{"formula": "clean Ru(0001)", "case": "gain peak (mostly the C-H stretch of CH bonded to two C and Ru) in the infrared difference spectrum (after less before, reacting groups only, field normal to the surface, 20 cm-1 line width) of the step RuCp2 → C10H9Ru* + H* (RuCp2 dissociates at a C-H bond of a ring), 1.0 nm² supercell", "xc": "r2SCAN+rVV10", "remark": "not checked against measurements; the product may have lower forms", "infrared intensity per cell of a single line as high as the gain peak [km/mol]": 3.7}
{"formula": "GaN", "case": "Sn dopant on a Ga site complexed with a Cd dopant on a Ga site, charge +1, spin 1/2, about Cs symmetry, nucleus: Cd with 4 N at 2.13 to 2.25 Å, part of the defect, 2.25 Å from the atom with the most spin", "xc": "r2SCAN on HSE06 geometries", "Voronoi atomic spin population ρ [electrons]": 0.036}
{"formula": "bare Rh(111)", "case": "band of the in-plane vibration of H bonded to three Rh (the lower in wavenumber of 2 such; one mode per cell) at the reacting site before the step F* + H* → HF (earlier: HF dissociates at a bond to H), 1.0 nm² cell", "xc": "rev-vdW-DF2", "remark": "such values missed their lab check in r2SCAN+rVV10", "harmonic frequency [cm⁻¹]": 719}
{"formula": "isolated Fe adatom at the B-type step (triangular microfacet) on Pd(111)", "xc": "transition-state theory on RPBE with PBEsol's prefactor", "remark": "the same calculation in r2SCAN+rVV10 missed its lab check on barriers; the adatom is metastable, as it's lower once it enters or rearranges the surface; the slab's magnetism may be an artefact; only a scale, as the barrier is under 3 kT", "single-path rate of terrace migration by hopping at 250 °C [s⁻¹]": 2.2e+11, "single-path rate of terrace migration by hopping at 400 °C [s⁻¹]": 4e+11}
{"formula": "monoclinic HfO2(-111), OH-terminated with 2.3 terminal and 2.3 bridging groups per nm², where Cl substitutes for OH at 3.1 per nm²", "case": "recoil ejection of HfCl from the surface, HfCl with its bridging ligands kicked collectively along the outward normal, 6 Hf–O + 1 Hf–Cl + 1 Cl–Hf bonds to the surface, Hf depth 2.51 Å below the top atom, cell area 1.31 nm², 0 K", "xc": "r2SCAN molecular dynamics", "remark": "not checked against measurements; the fragment may still share charge with the slab where its flight was stopped; it passes close to another atom; the threshold for a recoil of one of its atoms alone could be quite different", "threshold kick energy for the Hf to escape as HfCl2O2 [eV]": 23.5}
{"formula": "Pb at the Σ3 (112)[1-10] symmetric tilt grain boundary of bcc Mo", "case": "1 solute atom per 0.73 nm²", "xc": "DFT (r2SCAN)", "remark": "this method missed its lab check", "impurity segregation energy from substitutional solution in bulk molybdenum, energetically most favourable site (negative if bound) [eV]": -0.41}
{"formula": "bilayer of GaSe-type GaInS2 (S-Ga-In-S from the bottom) on SnSe2 sliding from AbC AccA to AbC BaaB stacking", "case": "atomic planes listed from the bottom, A/B/C for anions, layers strained to share one in-plane unit cell", "xc": "optB86b-vdW", "remark": "not checked against measurements; sensitive to the choice of valence shells", "interlayer binding energy (in AbC AccA stacking) [meV/Å²]": 18.99, "sliding barrier height leaving AbC AccA stacking [meV per unit cell]": 14.98, "energy barrier per interface area for sliding out of AbC AccA stacking [meV Å⁻²]": 1.214, "per-cell sliding energy barrier out of AbC BaaB stacking [meV per unit cell]": 14.81, "theoretical interfacial shear strength for sliding out of AbC AccA stacking [MPa]": 263}
{"formula": "GaAlAs2 (P-4m2) with Si on 6.25% of the Ga sites (6.8×10²⁰ cm⁻³)", "case": "ordered alloy, periodic array of neutral dopants, at the undoped r2SCAN lattice, no spin-orbit coupling", "xc": "TASK on r2SCAN geometries", "remark": "not checked against measurements; the sampled k-points may miss some valleys", "Fermi level referenced to the CBM in the charged, jellium-compensated undoped cell with as many conduction electrons [eV]": 0.459}
{"formula": "HfZrO4", "sg": "Cmmm", "case": "interstitial Au", "xc": "r2SCAN with HSE06 band edges", "remark": "a lower state may be missing; the carriers may be the host's own", "zero-phonon transition energy for hole capture by the q = -1 defect [eV]": 3.19, "E_rel (h⁺ capture at q = -1) [eV]": 1.18, "average phonon energy ⟨ħω⟩ for hole trapping at a defect of charge -1 [meV]": 49, "crossing-point barrier for nonradiative multiphonon hole capture by the center in charge state -1 [eV]": 0.86, "emission linewidth at 300 K for hole capture by the -1 charge state [eV]": 0.66}
{"formula": "B1 MgO with 1 substitutional Zn on the Mg sublattice per 16-formula-unit supercell", "case": "relaxed to zero stress in Im-3m, pseudocubic axes chosen a ≤ b ≤ c", "xc": "PBEsol on r2SCAN+rVV10 geometries", "remark": "this method missed its lab check", "electronic dielectric constant along a": 3.26, "b-axis optical permittivity": 3.26, "high-frequency dielectric constant along c": 3.26}
{"formula": "gaseous AsH2(SiMe3)", "case": "name: (trimethylsilyl)arsine", "xc": "G0W0@ωB97X-D3(BJ)//ωB97X-D3(BJ)", "remark": "not checked against measurements", "binding energy of occupied level 11, counted from the highest, with levels of like energy grouped [eV]": 22.2, "binding energy of occupied level 12, counted from the highest, with levels of like energy grouped [eV]": 23.1}
{"formula": "amorphous In-Ga-Zn oxide (In:Ga:Zn = 3:2:1)", "case": "metal with the most spin at an O vacancy holding one H (charge 0; with one electron trapped on metals)", "xc": "HSE06 on r2SCAN geometries", "remark": "not checked against measurements; a learned potential made the glass; this method's Ga and In couplings were 30 to 70% too small in two measured radicals; the isotropic part lacks core polarization; such forms are almost never the stable ones; most sites may ionize in a larger cell; some sites have a separate and much higher structure than the next lower charge's", "a_iso(¹¹⁵In), mean of 8 In sites [MHz]": 3213, "isotropic ¹¹⁵In HFCC (minimum over 8 sites with In as that atom) [MHz]": 1673, "¹¹⁵In contact hyperfine constant (max over sites where that atom is In, N = 8) [MHz]": 5352, "1σ scatter of the ¹¹⁵In Fermi contact term A_iso across 8 sites where that is In [MHz]": 1344}
{"formula": "hydrogen interstitial defect in a-In-Ge-O, In/Ge = 5/1", "case": "averaged across sites", "xc": "HSE06 (relaxed in HSE06)", "remark": "a learned potential made the glass; not checked against measurements; only 5 of 18 sites gave a value; in r2SCAN it would probably ionise first at some sites", "lowest elementary-step barrier for H leaving a metal to become a hydroxyl, charge -1 [eV]": 0.64}
{"formula": "shorted capacitor of monoclinic (P21/c) Hf0.5Zr0.5O2 (001) between RuAl(110) electrodes", "case": "8 cation planes thick, ordered alloy, clamped to the polar phase's lattice, twofold axis a along the polar phase's long axis, CsCl-type RuAl strained to fit the film, abrupt single-domain model", "xc": "r2SCAN+rVV10", "remark": "not checked against measurements", "lower principal epitaxial strain of the electrode on the film (tensile positive) [%]": 1.6, "max. principal electrode strain for lattice matching to the film (tensile > 0) [%]": 3.4}
{"formula": "formation of Si(OCH2)(OCH3)3 and HBr from Si(OCH3)4 and a free Br atom via gas-phase abstraction", "xc": "r2SCAN-D4//ωB97X-D3(BJ)", "enthalpy of reaction at 298 K [kJ/mol]": 20.7}
{"formula": "Al7BN8", "sg": "Cm", "case": "Gd on Al's site, an ordered alloy, on the 4b site with 4 N neighbours at a mean 1.90 Å, with the pure elements as reservoirs", "xc": "hybrid DFT (HSE06)", "remark": "the guest's 4f shell is frozen; not checked against measurements", "formation energy with the Fermi level at midgap [eV]": 1.90, "favored charge state for the Fermi level at the gap center [e]": 0.00, "formation energy at the VBM for charge state +2 [eV]": 0.30, "formation energy at the VBM for charge state 0 [eV]": 1.90, "formation energy at the VBM for charge state -1 [eV]": 6.13, "formation energy at the VBM for charge state -2 [eV]": 10.81}